Calculated properties

formula  space group  functional  remark  energy of mixing from Sr2HfTiO6 and Pb2HfTiO6 in the I4/m structure [meV/atom]
tetragonal SrPbHfTiO6  I-4  SevenNet-0 (machine-learned potential)  doubtful: the cell and its end members may not have kept one structure  -1.050